Computed values

When the ligand transfer Cl* + H(Me2amd) → Me2amd* + HCl (Me2amd = N,N'-dimethylacetamidinate), which hands Me2amd to a top Ni atom (originally bonded to 5 Cl) on (10-14) NiCl2 surface (A = 1.44 nm² per surface cell) is calculated with r²SCAN+rVV10, the product-state length of the new N-Ni bond is 2.03 Å.